With DFT (PBEsol), we obtain for a neutral manganese-on-copper antisite defect (MnCu) (next to 8 Al and 6 Cu) in Al4Cu3Mn [P4/mmm, tetragonal] (32-atom cell) a density of states within about 0.4 eV of the Fermi energy of 0.476 states/eV per atom, a near-EF spin polarization of -39.98 %, a total spin moment ms of the cell of 6.523 μ_B and a maximum spin magnetic moment on a single atom of 1.643 μ_B.

Calculations on a neutral manganese-on-iridium antisite defect (MnIr) in IrMnBaAs2 [I-4m2, tetragonal] (25-atom cell) with DFT (PBEsol) (remark: not the ground state; doubtful) yield a density of states within about 0.4 eV of the Fermi energy of 0.645 states/eV per atom, a near-EF spin polarization of -16.12 %, a total spin moment ms of the cell of 10.08 μ_B and a maximum spin magnetic moment on a single atom of 2.713 μ_B.

With rVV10, we obtain for VZrHfTeSe5 [P1, triclinic] a density of states within about 0.4 eV of the Fermi energy of 0.489 states/eV per atom, a near-EF spin polarization of 65.25 %, a maximum spin magnetic moment on a single atom of 1.393 μ_B and a ΔH_mix relative to HfZrVTe6 (R3) and HfZrVSe6 (R3) of 2.661 meV per atom.

Calculations on substitutional magnesium on the cadmium site (MgCd) in Sn2CdAs2 [R-3m, rhombohedral] (14.3% Mg) with DFT (PBEsol) yield a density of states within about 0.4 eV of the Fermi energy of 0.308 states/eV per atom.

With HSEsol, we obtain for MgNiSi [P4/nmm] a density of states within about 0.4 eV of the Fermi energy of 0.370 states/eV per atom.

With optB88-vdW, we obtain for a neutral palladium vacancy (VPd) (site 2 of 5) in SnPd12Sc3 [P4/mmm, tetragonal] (32-atom cell) a density of states within about 0.4 eV of the Fermi energy of 0.582 states/eV per atom.

Calculations on Ni9Zn2Sb [P4/mmm] with DFT (r2SCAN) yield a density of states within about 0.4 eV of the Fermi energy of 0.752 states/eV per atom, a near-EF spin polarization of -46.95 % and a maximum spin magnetic moment on a single atom of 0.549 μ_B.

With hybrid DFT (HSE06), we obtain for a neutral cobalt-on-silicon antisite defect (CoSi) (site 2 of 3) in Pt3CoCa2Si4 [P-4m2, tetragonal] (30-atom cell) (remark: doubtful: the cells may be in different spin or electronic states, so their differences needn't come from the stated change) a density of states within about 0.4 eV of the Fermi energy of 0.369 states/eV per atom, a near-EF spin polarization of -3.57 %, a total spin moment ms of the cell of 7.858 μ_B and a maximum spin magnetic moment on a single atom of 2.458 μ_B.

With hybrid DFT (HSE06), we obtain for Ag4LaMg8 [I4/mmm, tetragonal] a density of states within about 0.4 eV of the Fermi energy of 0.438 states/eV per atom.

Calculations on Te substituting for P in BaPt2P [I41/amd] (1 in 8) with DFT (r2SCAN) yield a density of states within about 0.4 eV of the Fermi energy of 0.277 states/eV per atom.

With DFT (PBEsol), we obtain for Mo5W2Ta [I4/mmm, tetragonal] a density of states within about 0.4 eV of the Fermi energy of 0.488 states/eV per atom.

Calculations on ordered BaMg0.5Zn1.5Si2 [P-4m2, tetragonal] with hybrid DFT (HSE06) yield a density of states within about 0.4 eV of the Fermi energy of 0.190 states/eV per atom.

With TPSS, we obtain for a neutral Ru vacancy in Mo2RuAl5 [P4/mmm] (32-atom cell) a density of states within about 0.4 eV of the Fermi energy of 0.645 states/eV per atom.

Calculations on a neutral C vacancy (next to 6 Nb) in Ti2WNb2C5 [R3m] (40-atom cell) with r2SCAN+SOC yield a density of states within about 0.4 eV of the Fermi energy of 0.307 states/eV per atom.

With DFT (r2SCAN), we obtain for substitutional lead on the bismuth site (PbBi) (site 2 of 2) in Bi3La4Te [I4/mmm, tetragonal] (6.67% Pb) a density of states within about 0.4 eV of the Fermi energy of 0.308 states/eV per atom.

Calculations on a neutral scandium vacancy (VSc) (next to 12 Al, 1 La and 3 Sc) in Al8Sc3La [P3m1, trigonal] (36-atom cell) with hybrid DFT (HSE06) yield a density of states within about 0.4 eV of the Fermi energy of 0.463 states/eV per atom.

Calculations on AlFe8 [I4/mmm, tetragonal] with r2SCAN+rVV10 yield a density of states within about 0.4 eV of the Fermi energy of 0.696 states/eV per atom, a near-EF spin polarization of -48.93 % and a maximum spin magnetic moment on a single atom of 2.720 μ_B.

Calculations on a neutral Ag vacancy in CsNpAgS3 [Cmcm] (36-atom cell) with DFT (r2SCAN) yield a density of states within about 0.4 eV of the Fermi energy of 0.355 states/eV per atom, a near-EF spin polarization of 83.42 %, a total spin moment ms of the cell of 17 μ_B and a maximum spin magnetic moment on a single atom of 2.970 μ_B.

Calculations on a neutral titanium-on-niobium antisite defect (TiNb) in Nb2TiSb [P42/mmc, tetragonal] (32-atom cell) with DFT (r2SCAN) yield a density of states within about 0.4 eV of the Fermi energy of 1.044 states/eV per atom.

Calculations on a neutral Ti vacancy (site 1 of 5) in Ti12PtIn3 [P4/mmm] (32-atom cell) with hybrid DFT (HSE06) yield a density of states within about 0.4 eV of the Fermi energy of 0.848 states/eV per atom.

With HLE17, we obtain for Ba2AgB2O6 [C2/m] a density of states within about 0.4 eV of the Fermi energy of 0.135 states/eV per atom.

With r2SCAN+rVV10, we obtain for substitutional gallium on the magnesium site (GaMg) in Zn4Cu2Mg [I4/mmm, tetragonal] (1 in 4) a density of states within about 0.4 eV of the Fermi energy of 0.295 states/eV per atom.

Calculations on substitutional boron on the carbon site (BC) (site 1 of 2) in Si7C [Cm, monoclinic] (16.7% B) with GFN1-xTB (tight binding) yield a density of states within about 0.4 eV of the Fermi energy of 0.148 states/eV per atom.

With hybrid DFT (HSE06), we obtain for Ga2Co3Ge2 [Immm, orthorhombic] a density of states within about 0.4 eV of the Fermi energy of 0.288 states/eV per atom.